First-principles data

| Compound | System | Method | Remark | Result |
|---|---|---|---|---|
| a-MgSiO₃ | reaction Si-O + H2O → Si-OH + H-O of one molecule with one Si-O bond, for cleavage of one 1.71 Å bond chosen for its low final-state energy, with attack on Si bound to 4 O and the leaving O bridging 2 Si and 1 Mg at 112° and 112° to the cleaved bond | rev-vdW-DF2 on r2SCAN+rVV10 geometries | the same calculation in r2SCAN+rVV10 missed its lab check on reaction energies; a learned potential made the glass; other bonds change too; the search is unsure in glasses with a metal; counted from a lower form of the glass | energy of reaction from the separated gas molecule and glass, negative when energetically favored -0.64 eV |
| I atom transfer from adsorbed AlCl₂I to the Al-terminated Al₃Ta(110) surface, leaving AlCl₂* | - | RPBE//rev-vdW-DF2 | this method puts whole depositions too far uphill | surface reaction energy ΔE, each adsorbate in its own cell 0.22 eV |
| decomposition of surface-bound NH₂N to surface-bound NHN and hydrogen adatom on Ru(0001) | - | r2SCAN+rVV10//rev-vdW-DF2 | not checked against measurements | surface reaction energy ΔE, each adsorbate in its own cell -0.02 eV |
| surface dissociation step H₂(ad) → 2 H(ad) on rhodium(211) with a pre-existing hydrogen coverage of 15.0 atoms per nm² | supercell area of 1.07 nm² | rev-vdW-DF2 | not checked against measurements; a pose with a barely broken bond is lower; an adsorbed state may be short-lived; only a state on top of the layer, and a chemisorbed one may have been missed; it may split as it lands | surface reaction energy ΔE, each adsorbate in its own cell -0.67 eV |
| a-SiO₂ (4.1 OH/nm²) | reaction O-H* + HfCl4 → O-HfCl3* + HCl at a full inhibitor layer of butyltrihydroxysilane (bound by Si(nBu)(OH)3 + H* → SiC4H11O2* + H2O; 2.8 per nm²), less one molecule per cell,, surface cell area 1.45 nm² | HSE06-D3(BJ)//r2SCAN+rVV10 | not checked against measurements; one patch of a glass that a learned potential made; the slab has a lower form | reaction energy to the adsorbed products, relative to the separated reactants -1.59 eV; overall energy change of reaction from isolated reactants to isolated products -1.18 eV |
| CHCHCCHC(a) → CHCCHC(a) + CH(a) on the cobalt (0001) surface | - | optB88-vdW//rev-vdW-DF2 | not checked against measurements | surface reaction energy ΔE, each adsorbate in its own cell 0.16 eV |
| a-Al₂O₃ (7.2 OH/nm²) | reaction O-H* + SiH4 → O-SiH3* + H2, surface cell area 1.11 nm² | rev-vdW-DF2//r2SCAN+rVV10 | not checked against measurements; one patch of a glass that a learned potential made; other bonds change too; the slab has a lower form | reaction energy to the adsorbed products, relative to the separated reactants -0.64 eV; overall energy change of reaction from isolated reactants to isolated products -0.54 eV; E_des of the gaseous product 0.10 eV |
| decomposition of surface-bound SiCl₂CH₃ to surface-bound SiClCH₃ and chlorine adatom on Ir(111) | - | rev-vdW-DF2 | not checked against measurements | surface reaction energy ΔE, each adsorbate in its own cell -0.45 eV |